{"compound": "underdense amorphous InGaZnO₄ of density 5.24 g/cm³", "system": "O atom (bonded to 1 In and 3 Zn; to 3 Zn without the defect; 3.25 Å from the defect) at interstitial H (charge -1; as a hydroxyl; nearest metals Zn at 2.4 Å, Ga at 2.6 Å, In at 2.6 Å, In at 2.7 Å and Ga at 2.9 Å)", "method": "r2SCAN", "remark": "such values missed their lab check; a learned potential made the glass; metals trap two of the electrons, and in HSE06 such forms are almost never as stable as charge +1", "¹⁷O quadrupole coupling constant (C_Q) [MHz]": 1.17, "quadrupole asymmetry parameter η": 0.78}